Computed values

NH2-functionalized (101) face of α-cristobalite SiO2 (4.9 groups/nm²), band of the wag of CH2 bonded to C and N (mixed with the umbrella of CH3 bonded to C; 3 modes per cell) at the reacting site after the step N-H* + Hf(NEtMe)4 → N-Hf(NEtMe)3* + HNEtMe, computational cell 1.6 nm² in area by PBEsol (remark: not checked against measurements; one of several forms of this termination; the product may have lower forms) -> IR intensity per cell with the field normal to the surface 5.5 km/mol
adsorbate-free Si(001)-(2x1), band of the symmetric Si-Cl stretch of Cl bonded to Si (one mode per cell) at the reacting site after the step SiH2Cl2(g) → SiHCl2* + H* (at neighbouring atoms of two dimers in one row (bare Ge and bare Ge)), computational cell 2.4 nm² in area by PBEsol (remark: not checked against measurements; the product may have lower forms; rough, from few k-points) -> IIR per cell (in-plane, x + y) 100 km/mol
(0001) face of beta-Si3N4 carrying 6.0 NH2 sites and 6.0 NH sites per nm², band of the Si-N stretch of NH2 bonded to Si (mixed with the motion of the slab's own bonds; one mode per cell) at the reacting site after the step N-H* + Hf(NMe2)4 → N-Hf(NMe2)3* + HNMe2, computational cell 1.5 nm² in area by r2SCAN+rVV10 (remark: not checked against measurements; the product may have lower forms) -> IR intensity per cell with the field normal to the surface 0.4 km/mol